Hg2MgBe2Se3Te2 in Cm by HSE06 (remark: doubtful: it includes the strain energy of another functional's geometry) -> energy of mixing from Hg2Be3Se3Te2 and Hg2Mg3Se3Te2 in the Cm structure 39.42 meV/atom